First-principles data

formula, system, functional, remark, ⁶⁹Ga principal hyperfine coupling constant (smallest in magnitude) [MHz], gallium-69 hyperfine parameter along the principal axis of second-strongest coupling [MHz], ⁶⁹Ga principal hyperfine coupling constant (largest in magnitude) [MHz]
alpha-GaN, "titanium interstitial defect (Tiᵢ), charge +1, spin 3/2, about C3v symmetry, nucleus: Ga with 4 N at 1.92 to 2.04 Å and 1 Ti at 2.56 Å, 2.56 Å from the atom with the most spin, mean of 3 alike", HSE, the ground state is unsure; the isotropic part lacks core polarization, -12.8, -21.1, -22.6